Task: estimate the r²SCAN result for BaAc2ZnO5 in I4/mcm.
Answer: calculated minimum vertical gap between the valence and conduction bands 4.11 eV

Q: What does r2SCAN+U give for the V_O^0 defect in ordered Ba0.5Sr0.5FeO3 in P4/mmm (oxygen chemical potential at its upper limit)?
A: The E_f is 0.48 eV.

Task: estimate the PBE result for NbRh11 in P-62m.
Answer: theoretical density 11.82 g/cm3, cohesive energy per atom 5.97 eV atom⁻¹ and total DOS at the Fermi energy 1.42 per eV per atom

Task: estimate the LDA result for H in Cu with 50 ppm Sc at 141 °C and −1.5 GPa (remark: positive pressure is hydrostatic tension).
Answer: diffusion barrier 0.418 eV, binding energy of the trap 0.0889 eV, log10 of the apparent diffusion coefficient in m²/s -11.42 and log₁₀ of the gas permeability in mol/(m·s·Pa^(1/2)) -14.13